Calculated properties

Compound	Symmetry	Case	Method	Remark	Result
A-La2O3	-	silicon substitutional on lanthanum neighboring a fluorine substitutional on oxygen (SiLa–FO), charge 0, on the O site with 4 La at 2.37 to 2.45 Å, atom: O with 1 Si at 1.72 Å and 3 La at 2.51 to 2.75 Å, 1.7 Å from the defect	r2SCAN ΔSCF	such values missed their lab check	oxygen 1s core-electron binding energy minus its value at the same site in the defect-free lattice 0.68 eV; ΔEB(O 1s) relative to the perfect-crystal O site average 0.81 eV; initial-state term of ΔEB(O 1s) (defective minus perfect crystal, same site) 0.46 eV; screening contribution to the O 1s binding-energy shift with respect to the corresponding site in the pristine crystal 0.22 eV
ZnSe (F-43m) with Br on 3.12% of the Se sites (6.9×10²⁰ cm⁻³)	-	periodic array of neutral dopants, at the undoped r2SCAN lattice, no spin-orbit coupling	DFT (r2SCAN)	the same calculation in HSE06 missed its lab check	calculated ΔEg on doping (host-like band edges) -0.005 eV
GaF3(01-12) with a single extra GaF3 formula unit	-	reaction Ga(PMe3)* + PMe3(g) → Ga(PMe3)2* at the added Ga atom (originally bonded to 6 F), in-plane supercell area: 2.01 nm2	RPBE//r2SCAN+rVV10	not checked against measurements; a state may be metastable	energy change on ligand uptake -0.60 eV
bare Ir(111)	-	surface Ir atom (bonded to 9 Ir, and to N of the adsorbate; 0.2 Å above the adsorbate-free surface's top heavy atom; one of 3 alike) beside intact adsorbed Ta(NtBu)(NEt2)3, coverage 0.63 per nm²	r2SCAN+rVV10	-	Ir-Ir bond length (min) 2.69 angstrom; largest bond length d(Ir–Ir) 2.81 angstrom; interatomic distance of the Ir-N bond (substrate to adsorbate) 2.18 angstrom
TaN	P-62m	hafnium diffusing by the vacancy mechanism, replacing tantalum, with a tantalum-site vacancy as its partner	DFT (r2SCAN)	-	Bader charge on Hf in the most stable configuration 2.03 e; magnetic moment of Hf in the lowest-energy state 0 Bohr magnetons; ΔV_rel (ground state) -1.4 Å^3; shortest Hf-N distance in the lowest-energy state 2.20 angstrom
HfSiO4	I41/amd	silicon-on-hafnium antisite defect neighboring a silicon-on-hafnium antisite defect (SiHf–SiHf), charge -1, spin 1/2, about C1 symmetry, nucleus: O with 2 Si at 1.66 to 1.68 Å and 1 Hf at 2.51 Å, 2.9 Å from the atom with the most spin	hybrid DFT (HSE06)	this charge is never the stable one	PAW-sphere p spin population of the atom 0.022 electrons
4H-SiC	-	cobalt substitutional on silicon (CoSi), 4H polytype, charge +1, on the Si site with 4 C at 1.89 to 1.90 Å, atom: Si with 4 C at 1.87 to 1.91 Å, 3.1 Å from the defect	r2SCAN ΔSCF	such values missed their lab check; the frozen core may make Si's shifts 10 to 20% too large	silicon 2p core-electron binding energy minus its value at the same site in the defect-free lattice 0.36 eV; ΔEB(Si 2p) relative to the perfect-crystal Si site average 0.38 eV; initial-state term of ΔEB(Si 2p) (defective minus perfect crystal, same site) 0.43 eV; screening contribution to the Si 2p binding-energy shift with respect to the corresponding site in the pristine crystal -0.07 eV
SnO2 glass	-	one He atom, lowest-energy interstitial site of one cell, centre 1.9 Å from the nearest pristine host atom, shortest contact with the host He···O 2.27 Å	r2SCAN+rVV10	not checked against measurements; a learned potential made the glass	E_sol (vs. free gas, < 0 if bound) 0.43 eV; E_sol(with ZPE) − E_sol(without ZPE) 0.06 eV
HF(aq) + In(OH)2(NHInCl2(H2O))(H2O)(aq) → In(OH)2(NH2)(H2O)(aq) + InFCl2(H2O)(aq)	-	in pure water, 1 M undissociated molecules, continuum solvation only	r2SCAN-D4/SMD//B3LYP-D4	checked against only a few measurements; the continuum hydrates HF too weakly	ΔG of reaction (25 °C) -25.6 kJ/mol
ZrN	Fm-3m	rhenium interstitial (Re_i)	DFT (r2SCAN)	not checked against measurements	Re defect formation energy (reference: elemental bulk Re) 10.05 eV
germanium monovacancy near the interface of Al2O3 with the (001) face of germanium	-	0.6 Å into the Ge from interface 1, the upper (001) face of Ge against Al2O3, at a site bonded to 2 Ge + 2 O	TASK	one site in one model; the defect moves or rebonds away from this site; includes a wider rearrangement of the stack; its rebonding leaves an atom further out short of a bond; not converged with the cell's size; the same calculation in HSE06 missed its lab check	Et − Ev (-2/-4), Ge 0.53 eV
interstitial H near the interface of Si3N4 on the polar faces of GaN	-	2.5 Å into the GaN from interface 2, the N face, (000-1), of GaN against Si3N4, bonded to 1 N at charge +1, bonded to 2 Ga at charge -1	DFT (r2SCAN)	one site in one model; the H stays a proton, with its electrons on the stack's own atoms; the same calculation in HSE06 missed its lab check	effective U for charge state 0 -0.59 eV